Q: What does r2SCAN give for LiN (space group P4/mmm, No. 123)?
A: The volume per atom is 10.6 A^3/atom.

Q: What does r2SCAN+U+rVV10 give for TiVCl4 (space group P2/m)?
A: The volume per atom is 22.2 A^3/atom.